Computed values

## elemental silicon (Si), Sc on a lattice site, charge 0, spin 1/2, about Cs symmetry, nucleus: Si with 4 Si at 2.32 to 2.36 Å, 2.32 Å from the atom with the most spin
DD-PBE0 on HSE06 geometries results
remark: sensitive to the k-mesh; rough, as it's sensitive to the k-mesh; the isotropic part lacks core polarization
isotropic ²⁹Si hyperfine coupling a: 4.80 MHz
axial ²⁹Si hyperfine coupling b (A∥ = a + 2b): -2.69 MHz

## 4H-SiC (P63mc), interstitial N next to interstitial N, 4H polytype, charge -1, spin 1/2, about C1 symmetry, nucleus: Si with 4 C at 1.84 to 1.89 Å, 2.52 Å from the atom with the most spin
r2SCAN on HSE06 geometries results
remark: this charge is never the stable one; the isotropic part lacks core polarization
isotropic ²⁹Si hyperfine coupling a: -98.4 MHz
axial ²⁹Si hyperfine coupling b (A∥ = a + 2b): -9.13 MHz

## β-trisilicon tetranitride (P6_3/m, No. 176), Ti on the Si site, charge -2, spin 1, about Cs symmetry, nucleus: Si with 4 N at 1.65 to 1.77 Å, 2.82 Å from the atom with the most spin
PBEsol on HSE06 geometries results
remark: the isotropic part lacks core polarization
isotropic ²⁹Si hyperfine coupling a: -10.9 MHz
axial ²⁹Si hyperfine coupling b (A∥ = a + 2b): -0.65 MHz